Computed values

crystal & space group & system & functional & result \\
\hline
Sr2NbO4 & I4/mmm & - & HISS & lowest ω_opt(Γ) (< 0 if imaginary) 93.48 1/cm \\
Ti2Ge & P6_3/mmc & keeping the Ti2Sn lattice & r²SCAN+SOC & net spin moment 0.04 Bohr magnetons per atom \\
MnAl & P4/mmm & - & DFT (PBEsol) & mean atomic volume 12.4 Å³/atom \\
ordered AgHgScTe0.5S2.5 & P1 & - & HISS & mean atomic volume 26.0 Å³/atom \\